{"formula": "MgAlCrS4", "sg": "Imma", "xc": "r2SCAN", "magnetic moment [μB per atom]": 0.00}
{"formula": "CaFe2O4-type BaDy₂O₄", "xc": "PBE0", "remark": "4f moments left out", "magnetic moment [μB per atom]": 0.00}